When Ba2MnO4S2U (space group I4/mmm) is calculated with DFT-PBEsol (remark: doubtful: the cell and its end members may not have kept one structure), the enthalpy of mixing ΔH_mix from the Fm-3m end members Ba2UMnO6 and Ba2UMnS6 is 59.74 meV atom⁻¹.
We ran DFT-PBEsol on Cd2Hg2Te5Zn (space group I-4m2) and found that its softest optical mode frequency at q = 0 (negative if unstable) is 19.62 cm⁻¹.
When PoY (space group Fm-3m) is calculated with optPBE-vdW, the DOS near E_F (about ±0.4 eV) is 0.698 states/eV per atom.
We ran vdW-DF-C09 on BiO7SbSi2 (space group C2) (remark: doubtful: it relaxed to a cell whose proportions differ from the given one's by over 8%) and found that its mean atomic volume is 13.4 A^3/atom.
When a BiTe2Y3(100) slab (space group C2/m) (12.3 Å thick film) is calculated with DFT-PBEsol, the DOS near E_F (about ±0.2 eV) is 0.521 states/eV per atom.
When BaIn3Sr2 (space group P4/mmm) is calculated with DFT-PBEsol, the softest optical mode frequency at q = 0 (negative if unstable) is 55.73 cm⁻¹.
We ran vdW-DF2 on a CuSc3(010) slab (space group Immm) (7.1 Å thick film) and found that its vacuum work function is 3.69 eV.
When a neutral Cu vacancy in CaCuBN (space group P4/nmm) (32-atom cell) is calculated with DFT-PBEsol, the DOS near E_F (about ±0.4 eV) is 0.273 states/eV per atom.
We ran DFT-HSE06 on the Hg_Te× defect (next to 2 Cd and 2 Hg) in Cd4HgS3Te2 (space group Cm) (supercell size: 30 atoms) and found that its mean outward NN displacement Δr around the defect is -0.023 angstrom and its maximum displacement of a host atom from its unrelaxed position is 0.800 angstrom.
We ran rSCAN on B2La4N5 (space group C2/m) and found that its DOS near E_F (about ±0.4 eV) is 0.112 states/eV per atom.
We ran optB88-vdW on Al4BaGe4Sr (space group Cmmm) (remark: doubtful: it relaxed to a cell whose proportions differ from the given one's by over 8%) and found that its mean atomic volume is 23.4 A^3/atom.
When ordered Hf0.5Zr0.5N (space group P321) is calculated with DFT-PBEsol, the ΔE_f is -1.64 eV per atom.
When NpOS (space group P4/nmm) is calculated with DFT-PBEsol (remark: doubtful), the calculated energy gap is 0.00 eV.
When the Cu_Ni× defect in CuIn3Ni (space group P3m1) (supercell size: 30 atoms) is calculated with optPBE-vdW, the DOS near E_F (about ±0.4 eV) is 0.296 states/eV per atom.
We ran DFT-r2SCAN on Sc substituting for Fe in FeCo2Ga (space group Fm-3m) (1 in 8) (remark: doubtful: it includes the strain energy of another functional's geometry) and found that its energy of substitution is 0.02 eV.
We ran DFT-PBEsol on AgIrMoW (space group Pmm2) and found that its softest optical mode frequency at q = 0 (negative if unstable) is 48.54 cm⁻¹.
When the Au_Ag defect (11-fold site) in Ag6Al4Y (space group P-6m2) (sublattice concentration 1/18) is calculated with DFT-PBEsol, the DOS near E_F (about ±0.4 eV) is 0.337 states/eV per atom.
We ran DFT-r2SCAN on GePt2Sc (space group Cmcm) and found that its elastic-constant Debye temperature T_D is 288.7 K.
When Si substituting for Cr in TiCr2 (space group Fd-3m) (1 in 16) is calculated with DFT-PBEsol, the energy of substitution is -1.34 eV.
We ran DFT-HSE06 on an ordered Sr0.8Ca0.2Te(110) slab (space group I4/mmm) (6.6 Å thick film) and found that its electron affinity χ is 2.31 eV.
We ran HISS on an ordered ScP0.5As0.5(11-20) slab (space group R-3m) (3.8 Å thick film) and found that its calculated energy gap is 1.77 eV.
When the K_i× defect in Br6K2SnSr (space group R3) (supercell size: 30 atoms) is calculated with DFT-PBEsol, the net spin magnetisation per cell is 1 μ_B and the maximum local spin moment is 0.208 μ_B.
When Cr substituting for Mo (site 1 of 4) in TaMo4CN4 (space group P3m1) (25% Cr) is calculated with DFT-HSE06, the DOS near E_F (about ±0.4 eV) is 0.392 states/eV per atom.
We ran HISS on a slab cut parallel to the (001) plane of Ni3P (trinickel phosphide) (thickness ≈ 10 Å, Pt substituted for the outermost Ni) and found that its vacuum work function is 4.65 eV.
When SrCa5Ir2O12 (space group P1) is calculated with DFT (LDA), the net magnetic moment μ is 0.00 μB/atom.
We ran EAM (force field) on Pt8PdAl2 (space group C2/m) and found that its mean atomic volume is 15.0 A^3/atom.
When the (110) surface of TiRu5Si4 (space group P4/mmm) (4.2 Å film) is calculated with DFT-PBEsol, the DOS near E_F (about ±0.2 eV) is 0.864 states/eV per atom.
We ran DFT-r2SCAN on a CoInIrSc(110) slab (space group F-43m) (8.9 Å thick film) and found that its DOS near E_F (about ±0.2 eV) is 0.720 states/eV per atom.
As measured, bulk Ir (phase not stated) has a band gap of 0 eV (metallic, no gap). When a (0001) slab of Ir (iridium) (space group R-3m) (13.3 Å thick film) is calculated with DFT-HSE06, the calculated energy gap is 0.00 eV.
We ran DFT-r2SCAN on Cd3S4Se2Zn3 (space group P1) and found that its calculated width of the largest electronic gap close to E_F is 1.707 eV and its calculated ε(lowest unoccupied) − ε(highest occupied) is 1.707 eV.
Measurements on CuSbS2 (Pnma) find an optical gap of 1.5 eV (surface oxidised to antimony oxide, optical measurements). When the Si_S defect (3-fold site) in chalcostibite copper antimony disulfide (space group Pnma) (sublattice concentration 1/16) is calculated with DFT-HSE06, the calculated width of the largest electronic gap close to E_F is 0.591 eV and the calculated ε(lowest unoccupied) − ε(highest occupied) is 0.023 eV.
We ran SevenNet-l3i5 (machine-learned potential) on LaYO2Te (space group I4mm) and found that its single-crystal elastic constant C44 is 11.38 GPa, its Poisson's ratio (Hill) is 0.328, its polycrystalline longitudinal sound velocity is 3.999 km s⁻¹, its transverse wave speed c_T in a polycrystalline solid is 2.024 km s⁻¹ and its elastic-constant Debye temperature T_D is 244.4 K.